DFT results

Q: What does r2SCAN on HSE06 geometries give for B_Si-Fe_i in diamond cubic Si (space group Fd-3m) (charge +1, spin 2, about Cs symmetry, nucleus: Si with 1 B at 2.14 Å, 3 Si at 2.37 to 2.45 Å and 1 Fe at 2.64 Å, 2.64 Å from the atom with the most spin) (remark: the isotropic part lacks core polarization)?
A: The isotropic part of the ²⁹Si hyperfine tensor is -4.18 MHz and the b(²⁹Si) (A∥ = a + 2b) is -0.62 MHz.

Task: estimate the r2SCAN on HSE06 geometries result for a Cr_Si center in beta-N4Si3 (space group P63/m) (charge -1, spin 3/2, about Cs symmetry, nucleus: Si with 4 N at 1.66 to 1.74 Å, 2.97 Å from the atom with the most spin, mean of 2 alike) (remark: the isotropic part lacks core polarization).
Answer: isotropic part of the ²⁹Si hyperfine tensor -7.52 MHz and b(²⁹Si) (A∥ = a + 2b) 0.51 MHz

Task: estimate the DFT-HSE06 result for a N_i center in 3C-CSi (space group F-43m) (3C polytype, charge 0, spin 1/2, about C2v symmetry, nucleus: Si with 4 C at 1.88 to 1.89 Å, 3.1 Å from the atom with the most spin, mean of 2 alike) (remark: the isotropic part lacks core polarization).
Answer: isotropic part of the ²⁹Si hyperfine tensor -5.36 MHz and b(²⁹Si) (A∥ = a + 2b) -0.57 MHz

Q: What does DD-PBE0 on HSE06 geometries give for P_Si-H_i in quartz (O2Si) (space group P3221) (charge -1, spin 1/2, about C1 symmetry, nucleus: Si with 4 O at 1.59 to 1.63 Å, 2.97 Å from the atom with the most spin) (remark: this charge is never the stable one; the isotropic part lacks core polarization)?
A: The isotropic part of the ²⁹Si hyperfine tensor is -11.1 MHz and the b(²⁹Si) (A∥ = a + 2b) is -1.49 MHz.

Task: estimate the PBEsol on HSE06 geometries result for a Vac_N center in sinoite (N2OSi2) (charge 0, spin 1/2, about C1 symmetry, nucleus: Si with 1 O at 1.62 Å and 2 N at 1.72 to 1.74 Å, with the most spin) (remark: a lower, rearranged state exists; the state is in doubt; the isotropic part lacks core polarization).
Answer: isotropic part of the ²⁹Si hyperfine tensor -637 MHz and b(²⁹Si) (A∥ = a + 2b) -40.2 MHz

Q: What does PBEsol on HSE06 geometries give for interstitial Ge in zinc-blende SiGe (space group F-43m) (an ordered alloy, charge +1, spin 1/2, about Cs symmetry, nucleus: Si with 2 Si at 2.44 Å and 4 Ge at 2.47 to 2.62 Å, part of the defect and with the most spin) (remark: this charge is never the stable one; the isotropic part lacks core polarization)?
A: The isotropic part of the ²⁹Si hyperfine tensor is -80.8 MHz and the b(²⁹Si) (A∥ = a + 2b) is -26.3 MHz.